First-principles data

α-Al<sub>2</sub>O<sub>3</sub> with a hydroxylated (1-102) facet carrying terminal OH at 4.1 nm⁻² and bridged OH at 4.1 nm⁻², surface Al atom (bonded to 5 O, and to N of the adsorbate; 1.6 Å below the adsorbate-free surface's top heavy atom) beside intact adsorbed pyridine, adsorbate coverage of 0.82 per nm² / r2SCAN on r2SCAN+rVV10 geometries / Bader atomic charge q(Al) in the electronic ground state 2.50 e / Bader charge of Al with the core hole (hole charge included) 2.92 e
w-aluminum nitride, Y<sub>Al</sub>-Zn<sub>Al</sub> associate, in the q = -1 charge state / r2SCAN / Al Bader charge (one atom, 3.4 Å from the defect center) 2.41 e / Al Bader charge (one atom, 3.8 Å from the defect center) 2.42 e / mean Bader charge on 2 Al atoms at 4.1 Å from the defect centre 2.41 e / N Bader charge (one atom, 4.4 Å from the defect center) -2.41 e / mean Bader charge on 2 Al atoms at 4.4 Å from the defect centre 2.41 e
clean Al(111), surface Al atom (bonded to 5 Al, and to C of the adsorbate; 0.4 Å above the adsorbate-free surface's top heavy atom) beside reacted Mo(CO)6 (split into C6MoO5 (on Al) and O (on Al)), adsorbate coverage of 0.91 per nm² / r2SCAN on r2SCAN+rVV10 geometries (remark: other products may be lower) / Bader atomic charge q(Al) in the electronic ground state 0.95 e / Bader charge of Al with the core hole (hole charge included) -0.17 e